Formula	Space group	Method	Incompressibility [GPa]
SrPd2Zn2	I4/mmm	r2SCAN+rVV10	79